Simulation summary

Crystal & Space group & System & Functional & Remark & Result \\
\hline
LiSr6Al6TaO18 & No. 148 & - & r²SCAN & - & E_f -3.20 eV/atom \\
SrLa2C6 & P21/c & temperature: 300 & r²SCAN & - & κL along c at 300 K (r2SCAN-BTE) 3.46 W m-1 K-1 \\
YNb3O6 & No. 182 & - & r²SCAN & - & high-frequency dielectric constant 8.31; lowest zone-centre optical mode frequency 76 1/cm; ω_max(Γ) with LO–TO splitting 716 1/cm \\
Li2AuAlSb2 & No. 122 & - & HSE06 & - & net magnetization 0.00 μB per atom \\
Be2PoTe & No. 115 & - & HSE06 & - & theoretical Eg^dir 2.37 eV \\
Mn4GeSi3 & No. 6 & - & r²SCAN & - & shear modulus μ 79 GPa; E-modulus 184 GPa \\
Pb3Bi2Te6 & Cmcm & (001) surface & r2SCAN+rVV10 & - & surface energy per unit area 0.29 J m-2 \\
Ho13Cr5Sb6O42 & No. 12 & - & r2SCAN+U & 4f moments left out; the magnetic order is undecided & largest atomic magnetic moment 2.45 μB; net magnetization 0.22 T; magnetic energy difference ΔE = E_other − EFM (lowest-energy other order) 0.0 meV per magnetic atom \\
zirconium difluoride (ZrF2) & No. 2 & - & r²SCAN & - & largest atomic magnetic moment 0.27 μB; net magnetization 0.00 T; magnetic energy difference ΔE = E_other − EFM (lowest-energy other order) -18 meV per magnetic atom \\
Mg3Al3N5 & No. 160 & - & a fit to the RPA's screening (on r2SCAN's bands) & - & screening wavenumber 1.33 Å⁻¹ \\
Na2Ba2O & No. 194 & - & r²SCAN & - & bulk modulus 20 GPa \\
NaVMo2Se6 & No. 193 & temperature: 300 & Boltzmann equation in r2SCAN & - & r²SCAN-calculated mean κph at 300 K 6.6 W m-1 K-1; minimum principal component of κph(300 K) from the BTE at the r²SCAN level 0.47 W m-1 K-1; lattice thermal conductivity anisotropy ratio κ_max/κ_min at 300 K (BTE, r2SCAN) 20.37; r2SCAN Boltzmann-equation mean phonon linewidth relative to frequency at 300 K 1.21 %; fractional contribution of intermode tunnelling to κph at T = 300 K from the phonon Boltzmann equation in r2SCAN 2.20 % \\